WC run on NbTi5Si6 in Immm, As substituting for Si (site 1 of 3), 1 in 12 finished: average DOS within approximately ±0.4 eV of the Fermi level = 0.618 states/eV per atom
r2SCAN meta-GGA run on Al₆Cu₃Ru in P3m1, neutral vacant Cu site (Va_Cu) (site 3 of 3), 40-atom supercell finished: average DOS within approximately ±0.4 eV of the Fermi level = 0.226 states/eV per atom
DFT-LDA run on Co₂CaSiP in I4mm finished: average DOS within approximately ±0.4 eV of the Fermi level = 0.644 states/eV per atom
GGA-PBEsol run on Pt₃RhSr₂Si₄ in P4̄m2 finished: average DOS within approximately ±0.4 eV of the Fermi level = 0.465 states/eV per atom